Calculated properties

When Ir₅TiSc₂B₂ (space group P4/mbm, #127) is calculated with r²SCAN, the E_f is -0.97 eV per atom.

We ran r²SCAN on Al₂Nb₃C (space group P4₁32, #213) and found that its interband contribution to ε2 at 0.5 eV is 92, its interband contribution to ε2 at 0.75 eV is 30, its interband contribution to ε2 at 1 eV is 28, its interband contribution to ε2 at 1.25 eV is 29, its interband contribution to ε2 at 1.5 eV is 33 and its interband contribution to ε2 at 2 eV is 25.

When Ni₃YGe₂ (space group C2/m, #12) is calculated with r²SCAN, the resistivity–mean free path product along the worst axis is 27.2 ×10⁻¹⁶ Ω m² and the spin polarization P of the electric current is 8 %.

When PdIrHf₂ (space group Cmcm, #63) is calculated with r²SCAN, the average imaginary part of the interband relative permittivity (800–2500 nm) is 34.

When GaCu₇Ca₂ (space group P4̄m2, #115) is calculated with r²SCAN, the copper 3d occupation number per atom is 9.8, the centroid of the occupied Cu 3d PDOS (EF = 0) is -3.06 eV, the gallium 4s occupation number per atom is 1.5, the centroid of the occupied Ga 4s PDOS (EF = 0) is -6.31 eV, the gallium 4p occupation number per atom is 2.8 and the centroid of the occupied Ga 4p PDOS (EF = 0) is -3.00 eV.

When Ba3As4 (space group Fdd2) is calculated with r2SCAN+rVV10, the stiffness matrix element C44 is 19.4 GPa, the stiffness matrix element C55 is 16.5 GPa and the stiffness matrix element C66 is 24.5 GPa.

We ran r2SCAN+rVV10 on AuCs₄I₂Br (space group P2/m, #10) and found that its electric field gradient (EFG) Vzz at bromine nuclei is -0.82 ×10²¹ V/m², its ηQ(Br) is 0.03, its absolute value of the nuclear quadrupole coupling constant of bromine is 6.09 MHz and its highest NQR transition frequency for Br is 3.05 MHz.

When InAu₆Ba₂Ge (space group C2/m, #12) is calculated with r²SCAN, the interband contribution to ε2 at 3 eV is 6.0 and the interband contribution to ε2 at 5 eV is 4.7.

When PtMgO₃ (space group R3c, #161) is calculated with r2SCAN shifted to the HSE06 gap, the long-wavelength refractive index is 2.61, the electronic part of the relative permittivity (εel) is 6.80, the RI at 589 nm is 2.82, the double refraction at long wavelengths is 0.073, the birefringence at a wavelength of 589 nm is 0.098 and the constringence is 8.7.

We ran r²SCAN on Ti3PtN (space group I4/mcm) and found that its resistivity–mean free path product along the worst axis is 34.3 ×10⁻¹⁶ Ω m².

When AgBa₂Ge₂Si (space group Fmmm, #69) is calculated with r²SCAN, the computed band-gap energy is 0.00 eV.

We ran r²SCAN on AmCuOTe (space group P4/nmm, #129) and found that its Cu 3d PDOS at EF (states/eV/Cu atom) is 0.21, its Am 6d PDOS at EF (states/eV/Am atom) is 0.078, its Am 5f PDOS at EF (states/eV/Am atom) is 1.19, its O 2p PDOS at EF (states/eV/O atom) is 0.12, its Te 5s PDOS at EF (states/eV/Te atom) is 0.009 and its Te 5p PDOS at EF (states/eV/Te atom) is 0.48.

We ran r²SCAN on Ti4Ru3Cu (space group Pmmm) (remark: metallic, and in good metals electrons carry most of the heat) and found that its B/G is 2.63, its vl is 6.17 km/s, its shear sound velocity is 3.10 km/s, its average acoustic velocity is 3.48 km/s, its Debye temperature is 426 K and its amorphous limit of the lattice thermal conductivity is 1.2 W/mK.

When C12H8CuN8NiO4 (space group C2/c) is calculated with r2SCAN+rVV10, the stiffness matrix element C11 is 69.3 GPa, the stiffness matrix element C12 is 50.0 GPa, the stiffness matrix element C13 is 18.0 GPa, the stiffness matrix element C22 is 58.3 GPa, the stiffness matrix element C23 is 7.6 GPa and the stiffness matrix element C33 is 17.4 GPa.

We ran r²SCAN on Au₅CaBaSi₂ (space group P4/mmm, #123) and found that its CIE 1976 lightness is 76, its colour parameter a* is 5, its CIE b* is 8 and its CIELAB chroma C* is 9.

We ran r²SCAN on Au₄Hf (space group I4/m, #87) and found that its electric field gradient (EFG) Vzz at hafnium nuclei is -7.40 ×10²¹ V/m², its ηQ(Hf) is 0.00, its absolute value of the nuclear quadrupole coupling constant of hafnium is 603 MHz and its highest NQR transition frequency for Hf is 129 MHz.

When AlMg₁₄Si (space group Amm2, #38) is calculated with r²SCAN, the real permittivity ε′ at 633 nm is -32 and the imaginary dielectric function ε2(633 nm) is 15.

When KH₃FPO₄ (space group P2₁/c, #14) is calculated with r²SCAN, the electric field gradient (EFG) Vzz at fluorine nuclei is 15.1 ×10²¹ V/m² and the ηQ(F) is 0.08.

We ran r2SCAN+rVV10 on C₁₀H₄N₄S₂ (space group P2₁/c, #14) and found that its average net Bader charge per C atom is 0.21 e, its average net Bader charge per H atom is 0.09 e, its average net Bader charge per N atom is -1.35 e and its average net Bader charge per S atom is 1.48 e.

When LiSiH₆I (space group P1, #1) is calculated with HSE06, the computed smallest direct gap is 5.88 eV, the computed Eg (with SOC) is 5.55 eV and the computed lowest direct bandgap including spin-orbit interaction is 5.74 eV.

When Sn₄Au₂Na₃ (space group C2/m, #12) is calculated with r²SCAN, the density of states at the Fermi energy is 0.20 per eV per atom.

We ran r²SCAN on ZrLiCsS₃ (space group Cmcm, #63) and found that its density of states effective mass for electrons is 1.7 m_0, its effective conduction band density of states (300 K) is 5.7e+19 per cm³, its spacing of the two lowest CBs is 0.90 eV, its hole eff. mass is 0.66 m_0, its density of states effective mass of holes is 1.2 m_0 and its effective density of states for holes at T = 300 K is 3.2e+19 per cm³.

We ran r²SCAN on Al₇Zn₂Cr₂ (space group C2/m, #12) and found that its average QTAIM atomic volume of Cr is 17.5 Å³, its average QTAIM atomic volume of Zn is 19.3 Å³ and its average QTAIM atomic volume of Al is 13.0 Å³.

We ran r²SCAN on FeSi₃ (space group P2₁/m, #11) and found that its stiffness matrix element C44 is 86.4 GPa, its stiffness matrix element C55 is 90.9 GPa, its stiffness matrix element C66 is 124 GPa, its stiffness matrix element C15 is -23.6 GPa, its stiffness matrix element C25 is -4.4 GPa and its stiffness matrix element C35 is 27.5 GPa.

When CoPtSbO6 (space group P42nm) is calculated with r2SCAN+U, the antimony 5p occupation number per atom is 1.0, the normalized first moment of the occupied Sb 5p projected density of states about the VBM is -5.72 eV, the oxygen 2p occupation number per atom is 5.0 and the normalized first moment of the occupied O 2p projected density of states about the VBM is -3.77 eV.

We ran r²SCAN on RhIrB₂O₆ (space group R3̄, #148) and found that its stiffness matrix element C15 is 4.7 GPa.

We ran r²SCAN on HoLiGe (space group P6̄2m, #189) and found that its resistivity–mean free path product along the worst axis is 452 ×10⁻¹⁶ Ω m².

We ran r²SCAN on InZnON (space group Pmc2₁, #26) and found that its average net Bader charge per Zn atom is 1.16 e, its average net Bader charge per In atom is 1.66 e, its average net Bader charge per O atom is -1.30 e and its average net Bader charge per N atom is -1.52 e.

We ran r2SCAN+U on RuPuAgO₆ (space group C2/c, #15) and found that its average QTAIM atomic volume of Ag is 16.3 Å³, its average QTAIM atomic volume of Pu is 15.4 Å³, its average QTAIM atomic volume of Ru is 10.0 Å³ and its average QTAIM atomic volume of O is 13.0 Å³.

When Fr2PuO5 (space group P4/mmm) is calculated with r2SCAN+U, the magnetic moment is 0.00 μ_B/atom.

We ran r2SCAN+rVV10 shifted to the HSE06 gap on Cd₅MgAs₂Cl₆ (space group P3̄m1, #164) and found that its direct-transition absorption onset at α = 1 × 10⁴ cm⁻¹ is 2.85 eV, its computed excess of the optical onset over the energy gap is 0.16 eV, its direct-transition absorption onset at α = 10 × 10⁴ cm⁻¹ is 3.82 eV, its α_dir(589 nm) is 0.00 per μm and its photovoltaic efficiency limit of a 0.5 μm film from direct optical transitions is 5.8 %.

When HfO2 (phase not stated) is measured, the refractive index is 1.95 (infrared). When HfO₂ (space group Pbca, #61) is calculated with r2SCAN shifted to the HSE06 gap, the refractive index at 589 nm for light polarized along a is 2.10, the refractive index along the b axis at 589 nm is 2.06 and the real part of the refractive index for E ∥ c at 589 nm is 2.13.